DFT (r2SCAN) gives B20 RuGe an a-axis lattice thermal conductivity at 300 K (r2SCAN, phonon BTE) of 8.95 W m-1 K-1, a phonon thermal conductivity along b at 300 K from r²SCAN Boltzmann transport calculations of 8.95 W m-1 K-1, a c-axis κ_lat at 300 K from first-principles Boltzmann transport (r²SCAN) of 8.95 W m-1 K-1, a κ-weighted median phonon MFP (r2SCAN, BTE, 300 K) of 33.7 nm, an isotropic average of the lattice thermal conductivity tensor at 300 K without isotopic disorder (phonon Boltzmann equation, r2SCAN meta-GGA) of 9.33 W m-1 K-1 and a four-phonon contribution to the total scattering rate of heat-carrying phonons at 300 K (BTE, r2SCAN) of 4.0 %.